First-principles data

Pb3CuNb12 in Fm-3, #202 | PET-MAD-S 1.6 (machine-learned potential) | average volume per atom: 18.7 Å³ per atom
AuZrHf2N in P4/mmm, #123 | PBEsol | average volume per atom: 16.8 Å³ per atom